According to DFT-r2SCAN, In3Pd2Y3 (P-62m) has a density of states within about 0.2 eV of the Fermi level of 0.540 states/eV per atom.
According to DFT-HSE06, NiLi2CuO4 (P2/m) has a largest spin moment on one atom of 0.979 μB.